Ba₂Pt₃Ga in Pmm2, orthorhombic, neutral Pt vacancy (V(Pt)) (next to 3 Pt), periodic cell with 24 atoms by DFT (LDA) → density of states within about 0.4 eV of the Fermi level 0.465 states/eV per atom
Pt₂AgGe in C2/m, monoclinic by DFT-PBEsol → density of states within about 0.4 eV of the Fermi level 0.347 states/eV per atom
FeCo₃Al₂ in P4/mmm, tetragonal, neutral Fe vacancy (V(Fe)), periodic cell with 24 atoms by DFT (r2SCAN) → density of states within about 0.4 eV of the Fermi level 0.537 states/eV per atom, spin polarisation near the Fermi level -44.09 %, net spin moment of the cell 16.16 μB, largest spin moment on one atom 3.031 μB
Ta4V3Rh in P4/mmm, Mo substituting for Ta, 1 in 16 by hybrid DFT (HSE06) → density of states within about 0.4 eV of the Fermi level 0.805 states/eV per atom